DFT results

- alpha-quartz SiO$_{2}$, pair made of the O vacancy and a substitutional C impurity at the Si site, total spin moment of 0 μB in the 0 charge state and 1 μB in the -1 charge state, with a metastable structure in the -1 charge state: DFT (r2SCAN) (remark: one vibration describes it poorly; from an extrapolated curve; such values missed their lab check) Huang-Rhys parameter for charge state -1, from the relaxed geometry of charge state 0 88